DFT results

Crystal; Symmetry; System; Functional; Remark; Result
amorphous Al2O3 with 7.2 OH per nm²; -; tricarbonyl(trimethylenemethane)ruthenium adsorbed, 1.11 nm² cell; transition-state theory on r2SCAN+rVV10; "not checked against measurements; one patch of a glass that a learned potential made; the slab has a lower form"; "E_a(molecular desorption, 250 °C) in the Arrhenius rate law 0.67 eV; log10 of the prefactor of molecular desorption in s⁻¹ at 250 °C 17.4; base-10 logarithm of the rate constant for desorption of the intact molecule in s⁻¹ at 150 °C 9.4; base-10 logarithm of the rate constant for desorption of the intact molecule in s⁻¹ at 250 °C 11.0; base-10 logarithm of the rate constant for desorption of the intact molecule in s⁻¹ at 350 °C 12.0; base-10 logarithm of the rate constant for desorption of the intact molecule in s⁻¹ at 450 °C 12.7"
silicon (Si); -; point defect Ir_{Si}, charge 0, spin 1/2, about C3v symmetry, nucleus: Si with 1 Ir at 2.34 Å and 3 Si at 2.35 Å, 2.34 Å from the atom with the most spin; PBEsol on HSE06 geometries; the isotropic part lacks core polarization; "isotropic HFCC of ²⁹Si -24.3 MHz; b(²⁹Si) (A∥ = a + 2b) -16.9 MHz"
bixbyite In2O3; Ia-3; C on O's site next to Ge on In's site, charge +3, C1 symmetry, local vibrational mode: the highest of 4, mainly a stretch of O-C; r2SCAN; its lab check passed, but had no case like this; "harmonic vibrational frequency 1390 cm⁻¹; harmonic LVM frequency (defect carbon as ¹³C instead of ¹²C) 1354 cm⁻¹; harmonic LVM frequency with one ¹⁶O located 1.28 Å from the defect C replaced by ¹⁸O 1366 cm⁻¹"
reversible dissociation of C₂HF₃O₂(aq) to C₂F₃O₂⁻(aq) and H⁺(aq); -; ligand, in any protonation state: trifluoroacetate; ωB97M-V/SMD//B3LYP-D4 with 12 explicit outer waters plus a DLPNO-CCSD(T) correction found without them; "the method's mean absolute error on like measurements is 1.0 log units; a species often fell apart among outer waters"; acid dissociation exponent at 25 °C 0.4
the gas-phase reaction CH3CH2CH3 → CH3CHCH3 + H; -; -; PBE0-D3(BJ); not checked against measurements; "reaction enthalpy at 298 K 391.8 kJ mol⁻¹; entropy change on reaction at a temperature of 298 K and a pressure of 1 bar 133 J/(mol K)"
unsupported (111) nanosheet comprising 8 cationic layers of c-HfO₂ (Fm-3m); -; bare, held to its symmetry; r2SCAN+rVV10; "not checked against measurements; keeps its phase only while its symmetry is held"; "cation interlayer distance d_1,2, counted from the surface and averaged over the two sides of the slab 2.866 angstrom; cation interlayer distance d_2,3, counted from the surface and averaged over the two sides of the slab 2.923 angstrom; cation interlayer distance d_3,4, counted from the surface and averaged over the two sides of the slab 2.912 angstrom; cation interlayer distance d_4,5, counted from the surface and averaged over the two sides of the slab 2.915 angstrom"
gas-phase reaction TaCl₅ + H₂O₂ → Ta(OOH)Cl₄ + HCl; -; -; transition-state theory with Eckart tunneling on PW6B95-D3(BJ)//ωB97X-D3(BJ); the same calculation in ωB97M-V missed its lab check on rates; "log10 of the high-pressure-limit rate constant (cm³ molecule⁻¹ s⁻¹) at 100 °C -16.6; log10 of the high-pressure-limit rate constant (cm³ molecule⁻¹ s⁻¹) at 200 °C -16.1; log10 of the high-pressure-limit rate constant (cm³ molecule⁻¹ s⁻¹) at 300 °C -15.6; log10 of the high-pressure-limit rate constant (cm³ molecule⁻¹ s⁻¹) at 400 °C -15.3"
Sc-doped antipolar orthorhombic Pbca ZrO₂ with 6.25% Sc on the cation sites and 1.56% charge-compensating O vacancies on the O sites; -; clamped to the polar phase's (111) plane at -2% biaxial strain, in its own lowest orientation, one quasi-random Zr30Sc2O63 cell; LDA; not checked against measurements; ΔE relative to the polar Pca2_1 film -13.9 meV per formula unit